With r2SCAN + Landauer transport, we obtain for the hcp Ru (10-11)[1-210] symmetrical tilt grain boundary containing O (interstitially segregated, 2.53 solute atoms per square nanometre) (remark: this method missed its lab check on pure metals' clean boundaries; may not be converged) an increase in resistance-area product over the clean boundary of 0.229 fΩ m², a RA of 0.514 fΩ m², a 1 − T̄ (T̄ = mean electron transmission probability) of 45.5 % and a specific Landauer conductance (per unit area) of 0.8857 ×10¹⁵ S/m².
With r2SCAN + Landauer transport, we obtain for Ta at the symmetric Σ5 (310)[001] tilt GB in Mo (bcc) (substitutional (Mo replaced), solute loading 6.37 atoms per nm²) (remark: this method missed its lab check on pure metals' clean boundaries; the solute hardly binds there; the solute's site lies off the boundary plane; may not be converged) an increase in resistance-area product over the clean boundary of 0.181 fΩ m², a RA of 0.849 fΩ m², a 1 − T̄ (T̄ = mean electron transmission probability) of 51.0 % and a specific Landauer conductance (per unit area) of 0.6012 ×10¹⁵ S/m².
With r2SCAN + Landauer transport, we obtain for Cl at the Σ3(112)[1-10] symmetric tilt GB in fcc Cu (substitutional (Cu replaced), solute loading 3.19 atoms per nm²) (remark: this method missed its lab check on pure metals' clean boundaries; may not be converged) an increase in resistance-area product over the clean boundary of 0.63 fΩ m², a RA of 0.735 fΩ m², a 1 − T̄ (T̄ = mean electron transmission probability) of 45.3 % and a specific Landauer conductance (per unit area) of 0.6167 ×10¹⁵ S/m².
With LAK + Landauer transport, we obtain for F at the Σ3(112)[1-10] symmetric tilt GB in fcc Rh (substitutional (Rh replaced), solute loading 2.83 atoms per nm²) (remark: the same calculation in r2SCAN missed its lab check on pure metals' clean boundaries; may not be converged) an increase in resistance-area product over the clean boundary of 0.123 fΩ m², a RA of 0.470 fΩ m², a 1 − T̄ (T̄ = mean electron transmission probability) of 52.3 % and a specific Landauer conductance (per unit area) of 1.112 ×10¹⁵ S/m².
Calculations on B at the Σ5 (210)[001] symmetric tilt grain boundary in fcc Ir (interstitial, 1.21 solute atoms per nm²) with LAK + Landauer transport (remark: the same calculation in r2SCAN missed its lab check on pure metals' clean boundaries; may not be converged) yield an increase in resistance-area product over the clean boundary of -0.003 fΩ m², a RA of 0.482 fΩ m², a 1 − T̄ (T̄ = mean electron transmission probability) of 49.3 % and a specific Landauer conductance (per unit area) of 1.024 ×10¹⁵ S/m².
Calculations on S substituting for Ni at the Σ3 (112)[1-10] symmetric tilt grain boundary in CsCl-type NiAl (2.49 solute atoms per nm²) with r2SCAN + Landauer transport (remark: this method missed its lab check on pure metals' clean boundaries; may not be converged) yield an increase in resistance-area product over the clean boundary of 0.517 fΩ m², a RA of 0.808 fΩ m², a 1 − T̄ (T̄ = mean electron transmission probability) of 45.8 % and a specific Landauer conductance (per unit area) of 0.5671 ×10¹⁵ S/m².
Calculations on Si_Ru at the Σ7 (321)[-111] STGB in CsCl-type RuAl (3.0 solutes per nm² of boundary) with r2SCAN + Landauer transport (remark: this method missed its lab check on pure metals' clean boundaries; the solute changed the boundary's structure; may not be converged) yield an increase in resistance-area product over the clean boundary of 0.66 fΩ m², a RA of 1.78 fΩ m², a 1 − T̄ (T̄ = mean electron transmission probability) of 70.8 % and a specific Landauer conductance (per unit area) of 0.3990 ×10¹⁵ S/m².